Computed values

reaction Ni(EtCp)2* → Ni(EtCp)* + (EtCp)* on Ni/Si-terminated NiSi(111) / RPBE//rev-vdW-DF2 (remark: only an estimate, as no saddle converged) / activation barrier from the adsorbed reactant: 1.32 eV / energy of the transition state relative to the gas-phase reactant: 0.73 eV
AlN, V_N–Hᵢ pair, charge 0, atom: N with 4 Al at 1.86 to 1.90 Å, 2.3 Å from the defect / r2SCAN / Bader charge of N (ground state): -2.38 e / change in the Bader charge of N (from the perfect crystal): 0.02 e
interstitial H near the interface of nitrided SiO2 on 4H-SiC(11-20), d = 3.8 Å from interface 2 into a-SiO₂, bonding: 1 N (q = +1), 1 Si (q = -1) / r2SCAN (remark: one site in one model; one charge is only metastable; its depth differs with its charge; the same calculation in HSE06 missed its lab check) / transition level above valence band of 4H-SiC (+1/0): 3.46 eV
CH₂CHC on the Si-terminated (021) facet of TiSi₂ in the C49 structure (axis convention a < c < b) / rev-vdW-DF2 (remark: this method missed its lab check) / formation energy (against CH4(g) and H2(g)): 2.86 eV